When BiO2 (bismuth dioxide) (P42/mnm, no. 136) is calculated with r²SCAN, the near-Fermi-level density of states (DOS, window half-width ≈ 0.2 eV) is 0.358 states/eV per atom.
Experimentally, unstrained Li2O (Fm-3m) has a static permittivity of 8.8 (polycrystal, 298 K). When Li2O (Fm-3m) (+1.6% biaxial strain in the (111) plane, other dimensions held) is calculated with GGA-PBEsol, the ε_s is 7.8.